DFT results

[GAM] ScSrTe4Y (P2/m): conduction-band effective mass = 0.47 m_0
[PBEsol] Sb2SeSTe (Cc): conduction-band effective mass = 0.19 m_0